DFT results

Formula & Case & Method & Remark & E$_{B}$(O 1s) (adsorbate-free surface E$_{vac}$ = 0, calibrated to one experimental line) [eV] & O 1s CLS relative to the substrate component [eV] \\
\hline
hydroxylated α-cristobalite SiO$_{2}$(101) (single silanols, 4.9 OH/nm²) & surface O atom (bonded to Si, and to Mo of the adsorbate; 0.1 Å above the adsorbate-free surface's top heavy atom) beside the adsorbed product of the step O-MoOCl3* + H2S → O-MoOCl2(SH)* + HCl (earlier: MoOCl4 binds at O-H and loses Cl as HCl), at a coverage of 0.61/nm² & HSE06 ΔSCF on r2SCAN+rVV10 geometries & its lab check passed, but had no case like this; the product may have lower forms; less sure, as electrons probably drifted into a level that the hole pulls down & 538.08 & 0.12 \\